Computed values

ordered Ge0.75Si0.25 (P3m1)
functional: DFT-LDA
volume: 21.2 Å³ per atom

tetragonal Ruddlesden-Popper Sr3Hf2O7, under uniaxial strain of +1.2% in the [110] direction
functional: CHGNet 0.3.0 (machine-learned potential)
volume: 15.0 Å³ per atom

Be3MgS2Se2 (R3m)
functional: PET-OMat-S (machine-learned potential)
lowest optical phonon at the zone centre (negative if imaginary): 49.94 cm⁻¹

NaY2FeO6 (R-3), +3% strain along the [0001] axis, no transverse cell relaxation
functional: mBJ
magnetic moment: 0.30 μB per atom